Computed values

Calculations on TiN with SevenNet-l3i5 (machine-learned potential) yield a bulk modulus K of 290 GPa. In experiments on TiN (Fm-3m), the bulk modulus is 318 GPa (rock-salt). Calculations on CdZn2S2Te [P3m1] with SevenNet-l3i5 (machine-learned potential) yield a bulk modulus K of 52 GPa. With HSE, we obtain for Cr2Co2NiPt3 [Fmmm] (remark: doubtful: the cell isn't fully relaxed) a bulk modulus K of 163 GPa. With HSE, we obtain for Cd<sub>6</sub>YLa [P4/mmm, #123] a bulk modulus K of 57 GPa. Calculations on Hf<sub>5</sub>TeSe<sub>7</sub> [Cm, #8] with MACE-MPA-0 (machine-learned potential) yield a bulk modulus K of 54 GPa. With PET-MAD-S 1.6 (machine-learned potential), we obtain for MoW<sub>4</sub>Nb [Amm2, #38] a bulk modulus K of 205 GPa. Calculations on ordered Zn<sub>0.5</sub>Mg<sub>0.5</sub>S<sub>0.75</sub>Se<sub>0.25</sub> [Pmm2, #25] with PET-OMat-S (machine-learned potential) yield a bulk modulus K of 58 GPa. With PET-MAD-S 1.6 (machine-learned potential), we obtain for ZrAg5 [P4/mmm] a bulk modulus K of 90 GPa. With PET-OMAD-S+D3(BJ) (machine-learned potential), we obtain for ordered InSe<sub>0.75</sub>S<sub>0.25</sub> [P2/m, #10] a bulk modulus K of 36 GPa. With PBE0, we obtain for ordered NaLiMg<sub>0.5</sub>Zn<sub>0.5</sub>Te<sub>2</sub> [Cm, #8] a bulk modulus K of 25 GPa. With MACE-MPA-0 (machine-learned potential), we obtain for MoTa<sub>3</sub>Hf<sub>4</sub>Ge<sub>4</sub> [Pm, #6] a bulk modulus K of 181 GPa. With GGA-PBEsol, we obtain for CuZn<sub>11</sub>Ca<sub>2</sub>Ge<sub>4</sub> [I4/mmm, #139] a bulk modulus K of 79 GPa. With GGA-PBEsol, we obtain for RhIrTi<sub>4</sub> [P4/mmm, #123] a bulk modulus K of 187 GPa. With HSE, we obtain for ScBiO4 [Cmmm] a bulk modulus K of 171 GPa. Calculations on SbGaTe3 [P21/m] with rVV10 yield a bulk modulus K of 23 GPa. With GGA-PBEsol, we obtain for InHf<sub>2</sub>B<sub>2</sub> [Cmmm, #65] a bulk modulus K of 127 GPa. With WC, we obtain for KHBr<sub>2</sub> [I4/mcm, #140] a bulk modulus K of 14 GPa. Calculations on Tl<sub>3</sub>Cs<sub>2</sub>IBr<sub>4</sub> [Cm, #8] with PET-MAD-S 1.6+D3(BJ) (machine-learned potential) yield a bulk modulus K of 14 GPa. Calculations on zinc blende CdS [F-43m, #216] with PET-OMat-S (machine-learned potential) yield a bulk modulus K of 54 GPa. When CdS (P63mc) is measured, the bulk modulus is 62 GPa. Calculations on Ga4SnSb2S [Fmm2] with MACE-MPA-0+D3(BJ) (machine-learned potential) yield a bulk modulus K of 50 GPa. With optB88-vdW, we obtain for TaHf [Pm-3m, #221] a bulk modulus K of 145 GPa. Calculations on TaFeB4 [P6/mmm] with PET-OMat-S (machine-learned potential) yield a bulk modulus K of 268 GPa. Calculations on Zr3TiVN5 [Imm2] with MACE-MPA-0 (machine-learned potential) (remark: not the ground state) yield a bulk modulus K of 237 GPa. Calculations on ordered CdSiP<sub>0.5</sub>As<sub>1.5</sub> [C2, #5] with r²SCAN yield a bulk modulus K of 72 GPa.